r²SCAN+rVV10 predicts that a surface Rh atom (bonded to H and 9 Rh, and to C of the adsorbate; level with the adsorbate-free surface's top heavy atom; one of 2 alike) beside reacted GaEt3 (split into C2H5Ga (on Rh) and 2 × C2H5 (on Rh)) on adsorbate-free Rh (111) facet (coverage 1.01 per nm²) (remark: other products may be lower) has a Rh–H bond length of 1.88 Å, a smallest bond length d(Rh–Rh) of 2.63 Å, a d_max(Rh–Rh) of 2.72 Å and a Rh(surface)-C(adsorbate) bond distance of 2.41 Å.

HSE06 predicts that Te on Sb's site in zinc-blende InSb in F-43m (with the pure elements as reservoirs) (remark: an unsure finite-size correction; not checked against measurements) has a formation energy ΔE_f with the Fermi level at the center of the bandgap of -0.51 eV, a most stable charge state with the Fermi level at midgap of 1 e and a formation energy at the VBM for charge state +1 of -0.69 eV.

ωB97M-V/SMD//B3LYP-D4 predicts that the first transition state in the aqueous cleavage of the Si-Si bond of Si(OH)3-SiH2OH (a cluster model of silicon) by OH⁻ (3 further explicit waters, etchant at 1 mol/L, associative path; at this point: Si-O forms) has a WBI(Si–Si_leaving) of 0.86, a charge of the central Si in Knizia's intrinsic atomic orbital scheme of 1.47 e, a leaving Si atom charge (IAO) of 0.77 e and a Wiberg index for the partially formed Si-O bond of 0.20.

r²SCAN predicts that an extra In atom in amorphous Al3O3N (mean over cells' lowest sites) (remark: not checked against measurements; a learned potential made the glass) has a (+/3+) CTL above the VBM of 1.65 eV.

HSE06 predicts that O vacancy with added F near the amorphous SiO2/amorphous InGaZnO4 interface (model 2) (6.4 Å into the amorphous InGaZnO4 from interface 2) (remark: one site in one model; shallow levels aren't counted) has a Fermi-level-independent charge state in the band gap of amorphous InGaZnO4 of 1 e.

HSE06 predicts that a pair made of substitutional Al on the Zr site and the O vacancy in ordered Hf0.5Zr0.5O2 in Pc (an ordered alloy, in its lowest form at each charge) (remark: not checked against measurements) has a hydrostatic strain-induced shift in formation energy for charge state q = -1 at ΔV/V = -1.5%, with E_F at the valence band maximum of -136 meV, a hydrostatic strain-induced shift in formation energy for charge state q = -1 at ΔV/V = +1.5%, with E_F at the valence band maximum of 116 meV, a change in defect formation energy at -2% biaxial strain in the (001) plane for charge state -1, with the Fermi level at the VBM of -270 meV, a change in defect formation energy at +2% biaxial strain in the (001) plane for charge state -1, with the Fermi level at the VBM of 69 meV, a formation energy change ΔE_form at the VBM for defect charge -1 (uniaxial stress ∥ [100], -1% strain) of -38 meV and a formation energy change ΔE_form at the VBM for defect charge -1 (uniaxial stress ∥ [100], +1% strain) of 18 meV.

RPBE ΔSCF on r²SCAN+rVV10 geometries predicts that an O atom (bonded to H and C, and to Ru of the surface) of intact adsorbed acetic acid on RuAl(110) (clean surface) (coverage 1.00 per nm²) (remark: not checked against measurements) has a ΔBE(O 1s) vs. O bonded to H and C in AcOH(g), bare-surface work function added of -2.27 eV.

RPBE//rev-vdW-DF2 gives the reaction CHCHCCH* → CHCHCC* + H* on Ru(10-15) (remark: not checked against measurements) an energy change of the surface reaction, each species adsorbed on its own of -0.35 eV.

ωB97X-D3(BJ) gives the reactant complex of the gas-phase reaction Hf(CH3O)(MeCp)2(CH3) + HOSiH2OSiH2OH → Hf(OSiH2OSiH2OH)(MeCp)2(CH3) + CH3OH (singlet; second reactant: a molecular model of a pair of neighbouring silanols; surface modeled: silica) a S_rel (298 K, 1 bar, separated reactants as zero) of -209.5 J/(mol K) and a Hirshfeld group charge Q of the atoms originating from the first reactant of 0.19 e.

LC-ωPBE-D3(BJ)/SMD//B3LYP-D4 predicts that the reaction of Si(NHSiH3)2(OH)-NHSiH3 (Si3N4 cluster model) with two HF in water to break the Si–N bond (3 further explicit waters, etchant at 1 mol/L, its parts already together, an alternative to the lowest path found, associative path) (remark: this method missed its lab check; the vibrations don't confirm a saddle; ωB97M-V's Si-N barriers are far below those from measured etch rates) has a Gibbs free energy of activation ΔG‡ at 25 °C for the greatest climb from the reactants or any previously reached minimum of 51.2 kJ/mol.

HSE06 predicts that O-site N in amorphous In-Zn mixed oxide ([In]:[Zn] = 1:1) (at an O site originally bonded to Zn at 1.93 Å, In at 2.11 Å, In at 2.13 Å, In at 2.62 Å, Fermi level at the conduction band minimum, against ½N2 and ½O2) (remark: a learned potential made the glass; not checked against measurements, and a related check on crystals missed; a single hole may be bound too weakly; one site in one model) has a charged-state formation energy (q = 0) of 4.64 eV.

r²SCAN-D4//ωB97X-D3(BJ) gives gaseous CH3CCl3 (name: 1,1,1-trichloroethane) (remark: this method's mean absolute error is over its lab check's limit) a vertical ionization energy of 10.55 eV.